Computed values

Cu2Ga2SeS3 in C2 / r2SCAN with HSE06 band edges / p-type limit of EF − EV -0.24 eV / n-type Fermi-level limit below the conduction band edge 0.65 eV
MgMoO4·H2O in No. 2 / r2SCAN with HSE06 band edges (remark: only lower bounds) / p-type limit of EF − EV 1.94 eV